* BN, thin (110)-oriented layer, with a thickness of about 8 Å: PBE electron affinity 4.13 eV